Q: What does DFT (r2SCAN) give for O vacancy near the amorphous ZrO2/amorphous Al2O3 interface (5.4 Å into the amorphous ZrO2 from interface 1) (remark: one site in one model; a metastable level in HSE06; the glass itself may hold the carrier; the same calculation in HSE06 missed its lab check)?
A: The Fermi level above the amorphous ZrO2 VBM at which charge states +1 and 0 have equal formation energy is 3.33 eV.